compound, symmetry, case, functional, remark, result
S2 Te1 Zn3, I-4m2, -1.5% equibiaxial strain in (001), Stillinger-Weber (force field), without LO-TO splitting, highest Γ-point phonon frequency 448 cm⁻¹
Ni3 P1 Si5, P3m1, -, SevenNet-0 (machine-learned potential), without LO-TO splitting, highest Γ-point phonon frequency 370 cm⁻¹
MnCl2, C2/m, -, rev-vdW-DF2, -, minimum first-shell coordination distance d_min of Cl 2.522 angstrom; first-shell Cl bond distance (max.) 2.529 angstrom
α-Si3N4, P31c, +1.5% equibiaxial strain in (0001), GFN1-xTB (tight binding), doubtful, harmonic mean of the directional hole effective masses 2.547 mₑ